First-principles data

| Crystal | Space group | Functional | Remark | Result |
|---|---|---|---|---|
| Mn2SiO4 | Fddd | r2SCAN | - | energy relative to the most stable decomposition products 10 meV atom⁻¹ |
| Se2Br | Pnma | r2SCAN+rVV10 | - | energy relative to the most stable decomposition products 17 meV atom⁻¹ |
| Be26Si3P16 | C222 | r2SCAN | - | energy relative to the most stable decomposition products 60 meV atom⁻¹ |
| CrMn2TeS2 | Ibam | r2SCAN | with spin-orbit coupling | energy relative to the most stable decomposition products 81 meV atom⁻¹ |
| Mn2SnBi | Pnma | r2SCAN | with spin-orbit coupling | energy relative to the most stable decomposition products 44 meV atom⁻¹ |
| Y2Mn2Cm2O5Te2F2 | C2 | r2SCAN | - | energy relative to the most stable decomposition products 110 meV atom⁻¹ |
| VO | P6_3/mmc | r2SCAN+U | - | energy relative to the most stable decomposition products 34 meV atom⁻¹ |
| PdNi3Cr3 | P4/mmm | r2SCAN | - | energy relative to the most stable decomposition products 39 meV atom⁻¹; atomization energy per atom 4.08 eV atom⁻¹; DOS at the Fermi level 0.86 per eV per atom |
| Mo3GaN5 | Cm | r2SCAN | - | energy relative to the most stable decomposition products 95 meV atom⁻¹; atomization energy per atom 5.34 eV atom⁻¹ |
| Au2YO4 | C2/c | r2SCAN | with spin-orbit coupling | energy relative to the most stable decomposition products 41 meV atom⁻¹ |
| InCu5Te4 | P1 | r2SCAN+rVV10 | - | energy relative to the most stable decomposition products 33 meV atom⁻¹; DOS at the Fermi level 0.11 per eV per atom |
| Ni3WP5 | Pm | r2SCAN+rVV10 | - | energy relative to the most stable decomposition products 38 meV atom⁻¹; DOS at the Fermi level 0.28 per eV per atom |
| Nb2SnSbO7F | P2_1 | HSE06 | with spin-orbit coupling | energy relative to the most stable decomposition products 42 meV atom⁻¹ |
| PdCu3O4 | Cmmm | r2SCAN+U | - | energy relative to the most stable decomposition products 10 meV atom⁻¹ |
| PtOF2 | P21/c | r2SCAN+rVV10 | - | energy relative to the most stable decomposition products 6 meV atom⁻¹; atomization energy per atom 3.84 eV atom⁻¹ |
| Sr5BaAs3 | P-1 | r2SCAN | - | energy relative to the most stable decomposition products 17 meV atom⁻¹; atomization energy per atom 3.30 eV atom⁻¹; DOS at the Fermi level 0.12 per eV per atom |
| IrWSe5 | P-1 | r2SCAN+rVV10 | - | energy relative to the most stable decomposition products 67 meV atom⁻¹; DOS at the Fermi level 0.20 per eV per atom |
| WIn3O6 | P-1 | r2SCAN+U | - | energy relative to the most stable decomposition products 104 meV atom⁻¹ |
| Ga2ZnO2 | P2_1/c | r2SCAN | - | energy relative to the most stable decomposition products 34 meV atom⁻¹ |
| WHfO5 | P-1 | r2SCAN+rVV10 | - | energy relative to the most stable decomposition products 26 meV atom⁻¹; atomization energy per atom 7.15 eV atom⁻¹ |
| Al3SrB | P4mm | r2SCAN | - | energy relative to the most stable decomposition products 24 meV atom⁻¹; DOS at the Fermi level 0.21 per eV per atom |
| NiB8 | P-1 | r2SCAN | - | energy relative to the most stable decomposition products 52 meV atom⁻¹ |
| V2MoSe6 | P63/mmc | r2SCAN+rVV10 | - | energy relative to the most stable decomposition products 7 meV atom⁻¹ |
| Fe10Ni7O24 | C2/m | r2SCAN | - | energy relative to the most stable decomposition products 19 meV atom⁻¹; DOS at the Fermi level 0.10 per eV per atom |